Simulation summary

G0W0@r2SCAN gives CaRh2O4 (space group Pnma) (start: r²SCAN) a least direct gap by G0W0 from r2SCAN of 2.26 eV and an excess of the least direct gap over the band gap by G0W0 from r2SCAN of 0.02 eV. r2SCAN+rVV10 gives AgZnGaTe3 (space group C222_1) a density of 5.89 g/cm³, an energy above competing phases of 8 meV/atom and a cohesive energy of 2.94 eV/atom. r2SCAN predicts that BiReO4 (space group Cmcm) has a formation energy of -1.58 eV per atom. r2SCAN predicts that MgZr5Ru6 (space group Immm) has a volume of 16.9 Å³ per atom.